Calculated properties

Within hybrid DFT (HSE06), substitutional nickel on the aluminum site (NiAl) in AlN (charge -2, spin 1/2, about Cs symmetry, nucleus: Ni with 4 N at 2.06 to 2.18 Å, part of the defect and with the most spin) (remark: transition-metal guests' couplings missed their lab check; much of the isotropic part may be the PAW potential's error; the orbital term is left out, and may be large) is found to have a ⁶¹Ni isotropic hyperfine coupling constant a_iso of 56.4 MHz.
Within DFT (r2SCAN), substitutional cadmium on the tantalum site (CdTa) in Ta₄N₅ in I4/m, #87 (rich limits from the elemental reference phases or the onset of spontaneous vacancy formation, neglecting secondary compound phases) (remark: not checked against measurements) is found to have a Cd impurity formation energy in the Ta-rich limit, referenced to bulk Cd of 4.47 eV and a Cd impurity formation energy in the N-rich limit, referenced to bulk Cd of 2.51 eV.
Within DFT (PBEsol), interstitial C next to a vacancy of Lu in Al3Lu in Pm-3m (remark: not checked against measurements) is found to have a ΔE_f relative to the most stable C site (Al-rich limit set by E_f = 0 for a native defect) of 0.25 eV, a ΔE_f relative to the most stable C site (Lu-rich limit set by E_f = 0 for a native defect) of 3.03 eV and a defect formation energy relative to the lowest-energy C site, with chemical potentials halfway between their extremes of 1.64 eV.
(La, Al) co-substituted perovskite BaTiO₃ (1 La on Ba sites and 1 Al on Ti sites per 8 formula units) (one quasirandom cell at its zero-stress lattice parameters, R3m space group, pseudocubic axes ordered a ≤ b ≤ c) was studied in r2SCAN+rVV10 (remark: this method missed its lab check; the cell is polar, so this may be a frozen ferroelectric's response), where its soft-mode wavenumber along a equals 86 cm⁻¹, its frequency of the soft mode polarized along b equals 86 cm⁻¹, its frequency of the soft mode polarized along c equals 86 cm⁻¹, its soft-mode fraction of the ionic dielectric constant along a equals 0.15, its fraction of the b-axis ionic permittivity due to the soft mode equals 0.15 and its fraction of the c-axis ionic permittivity due to the soft mode equals 0.15.
An In atom (bonded to 5 O at 2.08 to 2.16 Å) in In-Ga-O in the amorphous phase (In:Ga at. ratio 2:1) (non-defective cell, melt-quench realization 5) was studied in HSE06 on r2SCAN geometries (remark: such values missed their lab check, which had only other elements; a learned potential made the glass), where its ¹¹⁵In quadrupolar coupling constant C_Q equals -64 MHz.
The recoil ejection of MgF4 from the surface of initially bare MgO(100), then modified (O replaced by 2 F: 2.8 per nm²) (kick along the outward normal to the group MgF4 as a whole with ligands that it shared with its neighbours, which has 4 F-Mg bonds to the surface and whose Mg is outermost, 1.41 nm² cell at 0 K) was studied in DFT (r2SCAN) (remark: not checked against measurements), where its energy to remove a neutral MgF₄ fragment to infinity without any relaxation equals 16.51 eV.
Within rev-vdW-DF2//r2SCAN+rVV10, the ligand transfer F* + Zn(C2H5)2 → C2H5* + ZnF(C2H5), which hands C2H5 to a top La atom (originally bonded to 9 F) on (0001) LaF₃ surface (surface unit cell of 1.33 nm²) (remark: r2SCAN+rVV10 missed its lab check on barriers; a lower path may exist; the barrier may be largely the molecule's release from another site) is found to have an activation energy E_a, referenced to the adsorbed state of 1.67 eV, a transition-state energy vs. reactants at infinite separation of 1.15 eV, a transition-state energy relative to the adsorbed products of 0.12 eV and a max_(i<j) (E_j − E_i) along the reaction path, including desorption of 2.28 eV.
The recoil ejection of F from the surface of surface obtained by adding 1.2 F atoms per nm² to bare Al(111) (topmost F, bonded to 1 surface Al atom, initial velocity along the outward normal, 0.83 nm² supercell, T = 0 K) was studied in r2SCAN molecular dynamics (remark: not checked against measurements), where its estimated final outward KE of ejected F following a recoil of 7.667 eV equals 1.83 eV.
A top Mg atom (originally bonded to 5 F) carrying 2 dmae (the surface has 2 F fewer; dmae = 2-dimethylaminoethoxide) on (110) MgF₂ surface (surface unit cell of 1.58 nm²) was studied in r2SCAN+rVV10 (remark: a state may be metastable), where its Bader partial charge on the magnesium atom equals 1.78 e, its total ligand charge from Bader analysis equals -1.68 e, its Δz(Mg), outward positive equals 0.08 Å, its minimum Mg-surface bond length equals 1.92 Å and its residual coordination number of the Mg atom to the surface equals 3.
Within DFT (r2SCAN), an O atom (bonded to 1 In and 3 Zn; 3.01 Å from the defect) at an O vacancy holding two H (charge +2; as one H on metal and a hydroxyl; the missing O was bonded to 1 Ga and 3 Zn; nearest metals Ga at 1.6 Å, Zn at 2.1 Å, Zn at 2.1 Å, Zn at 2.6 Å and In at 3.4 Å) in amorphous In-Ga-Zn-O (In:Ga:Zn = 1:3:6) (remark: such values missed their lab check; a learned potential made the glass) is found to have an oxygen-17 quadrupolar coupling C_Q of 2.25 MHz and an electric-field-gradient (EFG) asymmetry η of 0.71.
Within r2SCAN+rVV10, a shorted capacitor of polar (Pca21) Hf0.5Zr0.5O2 (001) between W(110) electrodes (8 cation planes thick, ordered alloy, bcc W strained to fit the film, single domain, polarization counted from cubic fluorite, with Ga in place of all the outermost cations and 1/2 O removed for each outermost cation at its top interface, polarized away from the top interface, at the interface that the polarization points toward) (remark: not checked against measurements; an interface reacted) is found to have a d(outermost film cations–first electrode plane) of 2.60 Å, a buckling of the first electrode layer of 0.34 Å, an area-normalized Bader charge of the adjacent half-electrode of 0.13 e/nm², an average Bader charge of the film's outermost O atoms of -1.26 e and a maximum height of the film's O atoms above its outermost cation plane of 0.96 Å.
antipolar o-Hf₀.₅Zr₀.₅O₂ (Pbca) with 12.5% of cation sites occupied by Y and 6.25% by Mo (fully relaxed Hf₁₃Zr₁₃Y₄Mo₂O₆₄ supercell, one special quasi-random structure) was studied in DFT (LDA) (remark: not checked against measurements), where its energy relative to the polar orthorhombic Pca2_1 phase equals -6.5 meV per formula unit.
An interstitial beryllium atom (Beᵢ) in NbC in Fm3̄m, #225 was studied in DFT (r2SCAN), where its partial charge on beryllium from Bader analysis equals 1.57 e, its Be magnetic moment equals 0 μ_B, its defect relaxation volume equals 7.8 Å³, its closest Be-C contact equals 1.83 Å and its closest Be-Nb contact equals 2.22 Å.
MoOCl₃(ads) → MoCl₃(ads) + O(ads) on Mo(110) at a H precoverage of 10.7 nm⁻² (1.12 nm² surface supercell) was studied in rev-vdW-DF2, where its breaking Mo-O bond distance at the TS equals 2.82 Å, its ν_imag of the transition state (magnitude, slab frozen) equals 70 cm⁻¹, its net adsorbate charge at the transition state from Bader analysis equals -1.83 e and its ΔZPE‡ (forward) equals -0.01 eV.
the reaction SiH4* + F* → SiH3* + HF* on HfSi(210) was studied in non-spin-polarized r2SCAN+rVV10//rev-vdW-DF2 (remark: the same calculation in rev-vdW-DF2 missed its lab check; these minima needn't be the lowest), where its forward barrier height from the neighbouring reactant-side minimum to the transition state equals 1.830 eV and its reverse barrier from the local minimum just after the transition state equals 0.115 eV.
the reaction Cu(iPr-amd)* → Cu* + iPr-amd* on Al/Cu-terminated η2-CuAl(001) (axes b < c < a) (iPr-amd: N,N'-diisopropylacetamidinate) was studied in r2SCAN+rVV10//rev-vdW-DF2 (remark: the same calculation in rev-vdW-DF2 missed its lab check), where its E_a from the adsorbed reactant equals 1.06 eV and its transition-state level on the energy profile, with the gas-phase reactant as zero equals -3.69 eV.
An O atom (neighbours Zn at 1.93 Å (which has 2 O), Zn at 1.94 Å (4 O), Ga at 2.04 Å (4 O), Zn at 2.14 Å (4 O); 2.66 Å from the defect) at an O vacancy holding one H (charge 0; as H on metal; the missing O was bonded to 1 Ga and 3 Zn; nearest metals Ga at 2.0 Å, Zn at 2.0 Å, Zn at 2.5 Å, Zn at 2.5 Å and Zn at 2.8 Å) in Ga-Zn-O in the amorphous phase (Ga:Zn at. ratio 1:2) was studied in DFT (r2SCAN) (remark: not checked against measurements; a learned potential made the glass; this form is never the stable one in HSE06), where its isotropic component of the ¹⁷O hyperfine tensor equals -23.7 MHz, its principal ¹⁷O hyperfine coupling constant of smallest magnitude equals -14.9 MHz, its ¹⁷O hyperfine principal value (intermediate in magnitude) equals -15.2 MHz and its largest-magnitude principal value of the ¹⁷O hyperfine tensor equals -41.2 MHz.
An O atom (bonded to 4 In; 3.27 Å from the defect) at interstitial H (charge -1; as H on metal; nearest metals In at 1.8 Å, In at 2.2 Å, In at 2.8 Å, Ga at 3.6 Å and In at 3.6 Å) in amorphous In-Ga-Zn-O (In:Ga:Zn = 3:1:1) was studied in DFT (r2SCAN) (remark: not checked against measurements; a learned potential made the glass; the structure isn't a minimum in HSE06; usually not the lowest form at this charge; includes a lasting rearrangement of the glass; without the cell's charged background, about 0.2 eV higher per unit of positive charge; with the core hole its sign may differ), where its initial-state ΔBE(O 1s) vs. the O mean in the defect-free film equals -0.05 eV and its change in the atom's initial-state O 1s binding energy on introducing the defect equals -0.06 eV.
Within LAK on r2SCAN geometries, a Ga atom (bonded to 4 O; 3.79 Å from the defect) at an O vacancy holding one H (charge -1; as H on metal; the missing O was bonded to 1 In and 2 Ga; nearest metals Ga at 1.6 Å, In at 1.7 Å, Ga at 2.2 Å, Ga at 3.3 Å and In at 3.4 Å) in In-Ga-O in the amorphous phase (In:Ga at. ratio 1:5) (remark: such values missed their lab check; a learned potential made the glass; metals trap two of the electrons, and in HSE06 such forms are almost never as stable as charge +1; includes a lasting rearrangement of the glass) is found to have a ⁷¹Ga C_Q of -14.9 MHz.
Within PBE0-D3(BJ)//ωB97X-D3(BJ), the reactant complex of the gas-phase abstraction Ni(tmeda)Cl2 + NH2 → Ni(CH3N(CH3)CH2CHN(CH3)CH3)Cl2 + NH3 (doublet; tmeda: tetramethylethylenediamine) (remark: not checked against measurements; spin-contaminated) is found to have a H − H(separated reactants) at 298 K of -44.8 kJ/mol.
Within B2GP-PLYP-D3(BJ)//ωB97X-D3(BJ), the gas-phase dissociative ionization e⁻ + BCl2(hfac) → BCl(hfac)⁺ + Cl + 2 e⁻ (hfac: hexafluoroacetylacetonato) (remark: not checked against measurements) is found to have a 0 K thermochemical threshold energy of 10.45 eV.
Within HISS, substitutional sodium on the gallium site (NaGa) in β-Ga₂O₃ in C2/m, #12 (6-fold O-coordinated Ga site, mean distance 2.00 Å, total magnetic moment 1 μB for q = +1 and 0 μB for q = 0) (remark: this method missed its lab check) is found to have a (+/0) charge transition level above the VBM of 1.57 eV and a (+/0) charge transition level below the CBM of 3.82 eV.
Vacancy-mediated migration of yttrium in RuTi in Pm3̄m, #221 (starting from Y_Ru + V_Ru, lowest-energy pair with Y moved to the Ti site) was studied in RPBE on r2SCAN geometries (remark: not checked against measurements; a structure wasn't relaxed in its final electronic state; an upper bound; activation energies built on it missed their lab check), where its activation energy for migration in three dimensions equals 4.17 eV and its energy of the highest solute–vacancy exchange transition state above the lowest-energy solute–vacancy pair equals 1.73 eV.
Within ωB97X-D3(BJ), the product complex of the gas-phase abstraction Al(CH3CH(CH3)O)(CH3)2 + NH2 → Al(CH3C(CH3)O)(CH3)2 + NH3 (doublet) is found to have a S_rel (298 K, 1 bar, separated reactants as zero) of -150.9 J/(mol K), an additional inter-reactant Al–N bond distance of 2.06 Å, a Mayer bond order of the additional Al–N bond between the two reactants of 0.52, a Hirshfeld fragment charge (first reactant) of -0.14 e and an excess of spin-up over spin-down electrons on the first reactant's atoms of 0.98.